Computed values

gas-phase dissociative attachment (e + HSCH2CH2SH → SH⁻ + CH2CH2SH) (parent molecule: 1,2-ethanedithiol) was studied in ωB97M-V//ωB97X-D3(BJ) (remark: not checked against measurements), where its thermochemical threshold energy at 0 K equals 0.88 eV.

Within ωB97M-V/SMD//B3LYP-D4, the aqueous cleavage of the Si-O bond of Si(OH)3-OB(OH)3⁻ (a cluster model of borosilicate glass) by F⁻ (3 further explicit waters, etchant at 1 mol/L, associative path) (remark: this method missed its lab check; in ωB97M-V/SMD it lies below a neighboring minimum, so is no barrier from that side; continuum solvation is poor at so high a charge) is found to have a Gibbs energy of the second transition state relative to the separated reactants (H transfer, 25 °C) of 71.5 kJ/mol.

the aqueous cleavage of the Si-Si bond of Si(OH)3-SiH3 (a cluster model of silicon) by acid hydrolysis with H3O⁺ (3 further explicit waters, etchant at 1 mol/L, associative path) was studied in ωB97M-V/SMD//B3LYP-D4 (remark: this method missed its lab check; probably too high, as the hydronium must stay beside the bond), where its Gibbs energy of the reactant complex relative to the separated reactants (25 °C) equals 29.2 kJ/mol, its Gibbs energy of the first transition state relative to the separated reactants (Si-O forms and H transfer, 25 °C) equals 82.4 kJ/mol, its Gibbs energy of the intermediate relative to the separated reactants (adduct, 25 °C) equals 79.4 kJ/mol, its Gibbs energy of the second transition state relative to the separated reactants (Si-Si breaks and 3 H transfers, 25 °C) equals 139.3 kJ/mol and its Gibbs energy of the product complex relative to the separated reactants (25 °C) equals -72.1 kJ/mol.

Within scalar-relativistic Hartree-Fock, an isolated pair of neutral Ru and Pd atoms (lowest electronic state found, relative to the separate atoms) (remark: not checked against measurements) is found to have an interaction energy (1.4 Å apart) of 33.05 eV, an interaction energy (1.5 Å apart) of 21.90 eV, an interaction energy (1.6 Å apart) of 14.73 eV, an interaction energy (1.8 Å apart) of 5.974 eV, an interaction energy (2 Å apart) of 2.188 eV and an interaction energy (2.2 Å apart) of 0.687 eV.

A Zn atom (bonded to 4 O; 3.04 Å from the defect) at an O vacancy holding two H (charge +2; as one H on metal and a hydroxyl; the missing O was bonded to 3 In; nearest metals In at 2.0 Å, In at 2.1 Å, In at 2.3 Å, Zn at 3.1 Å and In at 3.2 Å) in amorphous InGaZnO4 was studied in r2SCAN (remark: not checked against measurements; a learned potential made the glass; without the cell's charged background, about 0.2 eV higher per unit of positive charge; with the core hole its sign may differ), where its initial-state Zn 1s binding-energy shift (relative to its element's mean in the defect-free film) equals 0.21 eV and its initial-state Zn 1s binding-energy shift (relative to the same atom without the defect) equals 0.13 eV.

Within r²SCAN+rVV10, Si(110), with one H on each top Si atom, after adsorbing 1.6 HCl per nm² (1.25 nm² cell) (remark: a rebuilt layer, which a real surface needn't reach; from a provisional projection) is found to have a mean Cl-Si ICOHP (added Cl bonded to 1 Si) of -7.16 eV and a mean Cl-Si bond order ICOBI (added Cl bonded to 1 Si) of 0.89.

gaseous InMe2(OPh) (name: dimethyl(phenoxo)indium) was studied in r²SCAN-D4//ωB97X-D3(BJ) (remark: not checked against measurements), where its vertical ionization energy equals 7.51 eV, its adiabatic ionization energy equals 7.02 eV, its adiabatic electron affinity equals 1.06 eV and its anion vertical detachment energy equals 1.89 eV.

Within HSE06 on r²SCAN geometries, slip by 1/3[1-100] on the (0001) plane in hexagonal SiC (P63mc, No. 186) (6H polytype, in the glide set, under 3% compressive strain along the plane's normal, counting the work against that constant stress) (remark: not checked against measurements) is found to have a unstable stacking fault energy (relaxed only along the normal) of 3393 mJ/m² and a fault energy after the whole slip (relaxed only along the normal) of 2.3 mJ/m².

Within HSE06 ΔSCF on r²SCAN+rVV10 geometries, an F atom (in F5Mo; bonded to Mo; F-Mo 1.88 Å; one of 4 alike) of reacted MoF6 (split into F5Mo (on N) and F (on Si)) on amorphous Si3N4 surface with 4.3 NH2 and 4.3 NH groups per nm² (coverage 0.86 per nm²) (remark: not checked against measurements; one small patch, and a learned potential made the glass; the surface is metastable, as it has a lower form; other products may be lower) is found to have a core-level F 1s binding-energy shift (relative to F bonded to Mo in gaseous MoF6) of -4.45 eV.

Within a collision-limit estimate on ωB97M(2)//PBE0-D3(BJ), the gas-phase reaction ZnI2 → ZnI + I (remark: not checked against measurements) is found to have a log10 of an upper bound on the high-pressure rate constant in s⁻¹ (200 °C) of -17.7, a log10 of an upper bound on the high-pressure rate constant in s⁻¹ (300 °C) of -11.6 and a log10 of an upper bound on the high-pressure rate constant in s⁻¹ (400 °C) of -7.4.

Within r²SCAN-D4//ωB97X-D3(BJ), the formation of the GeH(NH2)2⁺/NH2⁻ ion pair in electron collisions with free GeH(NH2)3 molecules (remark: not checked against measurements) is found to have a thermochemical threshold energy at 0 K of 9.28 eV.

the gas-phase reaction In(OiPr)3 + H2S → In(OiPr)2(SH) + iPrOH was studied in r²SCAN-D4//PBE0-D3(BJ) (remark: not checked against measurements), where its reaction enthalpy at 298 K equals -51.3 kJ/mol.

V_O–2Cl complex near the interface of a-Al2O3 on a-InGaZnO4 (0.2 Å into the amorphous InGaZnO4 from interface 1) was studied in HISS (remark: one site in one model; the same calculation in HSE06 missed its lab check), where its transition level above valence band of amorphous InGaZnO4 (+2/0) equals 2.10 eV.

Within ωB97M-V//PBE0-D3(BJ), the gas-phase reaction GaMe2(nPr) → GaHMe2 + propene (remark: not checked against measurements) is found to have a reaction enthalpy at 298 K of 101.5 kJ/mol, a Gibbs energy of reaction at 298 K and 1 bar of 55 kJ/mol, a Gibbs energy of reaction at 500 K and 1 bar of 22 kJ/mol and a Gibbs energy of reaction at 700 K and 1 bar of -11 kJ/mol.

The reaction O-H* + MoO2Br2 → O-MoO2Br* + HBr at a full inhibitor layer of aniline (bound by aniline + OH* → C6H6N* + H2O; 4.5 per nm²) on a-Al2O3 slab with 7.2 surface OH per nm² (1.11 nm² cell) was studied in r²SCAN+rVV10 (remark: one patch of a glass that a learned potential made; the slab has a lower form), where its Bader charge of the reacting O atom at the transition state equals -1.48 e, its Bader charge of the reacting H atom at the transition state equals 0.31 e, its Bader charge of the reacting Mo atom at the transition state equals 2.45 e and its Bader charge of the reacting Br atom at the transition state equals -0.38 e.

An In atom (bonded to 4 O at 2.02 to 2.06 Å; 3.6 Å from the defect's centre; 2.7 Å into the amorphous In2O3 from the interface) at an O vacancy with added 2 H (charge +4; 0.3 Å into the amorphous In2O3 from the interface) in a stack of amorphous HfO2 on amorphous In2O3 was studied in r²SCAN ΔSCF on HSE06 geometries (remark: atoms' shifts narrowly missed their lab check; one small model of the interface; includes a wider rearrangement of the stack; atoms move off their sites; the passivant doesn't stay bonded at the defect), where its core-level In 3d binding-energy shift (relative to the mean line inside the amorphous In2O3 without the defect) equals 0.43 eV.